Simulation summary

Formula; Space group; Theory; Smallest interatomic separation [Å]
InGaAl3Sb5; Cm; DFT-HSE06; 2.661
Sc2S3 (scandium sulfide); C2/c; DFT-HSE06; 2.521
intermetallic Ag3Al7; C2/m; DFT-r2SCAN; 2.787
Bi4S5Se; C2/m; DFT-r2SCAN; 2.552